Simulation summary

According to DFT-HSE06, Ir2SbO6 in C2/m has a calculated E_g of 1.12 eV.
According to DFT-HSE06, Zr8Mo15O60(SeO4) in #8 has a calculated E_g of 4.57 eV.
At the DFT-HSE06 level, aluminum monoselenide in #160 shows an enthalpy of formation of -0.85 eV per atom.
According to DFT-r2SCAN, a dilute Pt solute in Nb3AlC in Cmcm has a Pt solution enthalpy of -0.85 eV, a solution enthalpy ΔH_sol of Pt at the solid solubility limit of 1.34 eV and a lattice volume change per dissolved platinum atom of 0.9 Å^3.
At the DFT-r2SCAN level, a neutral cobalt monovacancy in Mn14FeCo in #123 (at the Co-rich extreme) shows a formation enthalpy of 2.02 eV.
At the DFT-r2SCAN level, Mn3Al9Sn in #194 shows a theoretical density of 4.31 g cm⁻³, a decomposition energy ΔE_d (compound minus competing phases) of 137 meV atom⁻¹, an E_coh per atom of 3.55 eV per atom and a total DOS at the Fermi energy of 0.47 per eV per atom.
At the DFT-r2SCAN level, CsAg3Cu4Al8Te16 in #82 shows a calculated electronic band gap E_g with SOC included of 1.16 eV.
At the DFT-r2SCAN level, Ni4Ir2In2C in #123 shows a theoretical density of 12.36 g cm⁻³, an E_coh per atom of 5.09 eV per atom and a total DOS at the Fermi energy of 0.36 per eV per atom.
According to r²SCAN+rVV10, against HSE06's band edges, Ge on As's site in beta-Mg3As2 in P-3m1 has a deepest defect level measured from the nearest band edge of 0.04 eV and a germanium acceptor binding energy relative to the top of the valence band of 0.04 eV.
According to r²SCAN+rVV10, Sr3Al2O6 in I4/mmm has a net magnetization of 0.00 μB/atom.
At the DFT-r2SCAN level, Fe3Co4 in #139 shows a net magnetization of 2.28 μB/atom.
According to DFT-r2SCAN, the Mn2FeGe3 (010) surface in #65 has a vacuum work function of 4.56 eV.